Crystal & Case & Theory & Remark & Binding energy of H relative to a free H atom (positive if bound), charge state +2 before and after binding [eV] & Binding energy relative to an isolated H atom (positive if bound) with the Fermi level at the 4H-SiC valence band maximum [eV] \\
\hline
carbon substituting for silicon with added hydrogen close to the interface of SiO$_{2}$ with the (0001) and (000-1) faces of 4H-SiC & distance from interface 2 1.4 Å, within 4H-SiC, (000$\bar{1}$) C-face in contact with SiO$_{2}$ & HISS & one site in one model; includes a wider rearrangement of the stack; its depth differs with its charge; not checked against measurements & 1.81 & 3.19 \\